Computed values

Formula, Symmetry, Functional, Atomic volume [Å^3/atom]
Sc2Au4ZnAl, Pmma, DFT (r2SCAN), 18